DFT results

Within r2SCAN on HSE06 geometries, the complex formed by Zr incorporated on the Al sublattice and an Al vacancy defect in AlN (charge 0, spin 1, about Cs symmetry, nucleus: Zr with 5 N at 1.95 to 2.57 Å, part of the defect, 4.27 Å from the atom with the most spin) (remark: the isotropic part lacks core polarization; in a test radical the isotropic part was over 25% off the all-electron value) is found to have an axial hyperfine parameter b of ⁹¹Zr (defined by A∥ = a + 2b) of -0.37 MHz.